With LC-ωPBE-D3(BJ)/SMD//B3LYP-D4 with no outer waters, we obtain for the aqueous conversion of [Ce(C6H4O2)(OH)(H2O)4] (distorted pentagonal bipyramidal, doublet, ligand bound by 2 phenolic O) to [Ce(C6H4O2)(OH)(H2O)2] (trigonal bipyramidal, doublet, ligand bound by 2 phenolic O) (balanced by liquid water; ligand, in any protonation state: catecholate) (remark: not checked against measurements) a standard ΔG at 25 °C of -10.8 kJ/mol.
With r²SCAN-D4/SMD//B3LYP-D4 with no outer waters, we obtain for the aqueous conversion of [TiO(C3H2O4)(H2O)3] (distorted octahedral, singlet, ligand bound by 2 carboxyl O) to [Ti(C3H3O4)(OH)3(H2O)] (octahedral, singlet, ligand bound by 2 carboxyl O, protonated at carboxyl O) (balanced by liquid water; ligand, in any protonation state: malonate) (remark: not checked against measurements) a standard ΔG at 25 °C of -0.1 kJ/mol.
With r²SCAN-D4/SMD//B3LYP-D4 with no outer waters, we obtain for the aqueous conversion of [Mn(C6H5O7)(H2O)4]⁻ (octahedral, sextet, ligand bound by 2 carboxyl O, protonated at alcohol O) to [Mn(C6H5O7)(H2O)2]⁻ (trigonal bipyramidal, sextet, ligand bound by 1 alcohol OH and 2 carboxyl O, protonated at coordinated alcohol O) (balanced by liquid water; ligand, in any protonation state: citrate) (remark: not checked against measurements) a standard ΔG at 25 °C of -2.9 kJ/mol.
With ωB97M-V/SMD//B3LYP-D4 with no outer waters, we obtain for the aqueous conversion of [Cd(C4H4O6)(H2O)5] (capped trigonal prismatic, singlet, ligand bound by 1 alcohol OH and 1 carboxyl O, protonated at alcohol O and coordinated alcohol O) to [Cd(C4H4O6)(H2O)3] (octahedral, singlet, ligand bound by 1 alcohol OH and 2 carboxyl O, protonated at alcohol O and coordinated alcohol O) (balanced by liquid water; ligand, in any protonation state: L-tartrate) (remark: not checked against measurements) a standard ΔG at 25 °C of -14.8 kJ/mol.
Calculations on the aqueous conversion of [Fe(H2NSO3)(H2O)5]²⁺ (octahedral, sextet, ligand bound by 1 sulfuryl O) to [Fe(H2NSO3)(H2O)5]²⁺ (octahedral, sextet, ligand bound by 1 amide N) (ligand, in any protonation state: sulfamate) with LC-ωPBE-D3(BJ)/SMD//B3LYP-D4 with no outer waters (remark: not checked against measurements) yield a standard ΔG at 25 °C of 18.1 kJ/mol.
Calculations on the aqueous conversion of [CoCl(OH)(H2O)4]⁺ (octahedral, singlet) to [CoCl(OH)(H2O)3]⁺ (trigonal bipyramidal, quintet) (mass-balanced with liquid-phase water) with LC-ωPBE-D3(BJ)/SMD//B3LYP-D4 with no outer waters (remark: not checked against measurements; a closed shell was kept, though an open one is lower; a species may have a lower form) yield a standard ΔG at 25 °C of 6.5 kJ/mol.
With PBE0-D3(BJ)/SMD//B3LYP-D4 with no outer waters, we obtain for the aqueous conversion of [Ga(CHN4)(H2O)5]²⁺ (octahedral, singlet, ligand bound by 1 ring N) to [Ga(CH2N4)(OH)(H2O)4]²⁺ (octahedral, singlet, ligand bound by 1 ring N, protonated at ring N) (balanced by liquid water; ligand, in any protonation state: tetrazolate) (remark: not checked against measurements) a standard ΔG at 25 °C of 0.4 kJ/mol.
Calculations on the aqueous conversion of [Zn(NO2)(H2O)4]⁺ (distorted octahedral, singlet, ligand bound by 2 O) to [Zn(NO2)(H2O)5]⁺ (octahedral, singlet, ligand bound by 1 N) (balanced by liquid water; ligand, in any protonation state: nitrite) with r²SCAN-D4/SMD//B3LYP-D4 with no outer waters (remark: not checked against measurements) yield a standard ΔG at 25 °C of 9.8 kJ/mol.
With ωB97M-V/SMD//B3LYP-D4 with no outer waters, we obtain for the aqueous conversion of [SbF2(OH)(H2O)2] (distorted square pyramidal, singlet) to [SbF2(OH)(H2O)] (seesaw, singlet) (mass-balanced with liquid-phase water) (remark: not checked against measurements) a standard ΔG at 25 °C of -10.6 kJ/mol.
Calculations on the aqueous conversion of [Sc(HO2)(H2O)5]²⁺ (pentagonal bipyramidal, singlet, ligand bound by 1 O and 1 OH, protonated at coordinated O) to [Sc(HO2)(H2O)6]²⁺ (dodecahedral, singlet, ligand bound by 1 O and 1 OH, protonated at coordinated O) (balanced by liquid water; ligand, in any protonation state: peroxide) with ωB97M-V/SMD//B3LYP-D4 with 12 explicit outer waters and a learned potential's vibrations (remark: not checked against measurements; unsure by about 10 kJ/mol) yield a standard ΔG at 25 °C of 10.0 kJ/mol.
With ωB97M-V/SMD//B3LYP-D4 with 12 explicit outer waters and a learned potential's vibrations, we obtain for the aqueous conversion of C6H7O7⁻ (singlet, protonated at alcohol O and carboxyl O ×2) to C6H7O7⁻ (singlet, closed by a hydrogen bond from an acidic OH to another of its oxygens, protonated at alcohol O and carboxyl O ×2) (ligand, in any protonation state: citrate) (remark: not checked against measurements; unsure by about 10 kJ/mol) a standard ΔG at 25 °C of 0.0 kJ/mol.
Calculations on the aqueous conversion of [YF2(OH)(H2O)4] (capped octahedral, singlet) to [YF2(OH)(H2O)2] (trigonal bipyramidal, singlet) (mass-balanced with liquid-phase water) with r²SCAN-D4/SMD//B3LYP-D4 with no outer waters (remark: not checked against measurements) yield a standard ΔG at 25 °C of 11.7 kJ/mol.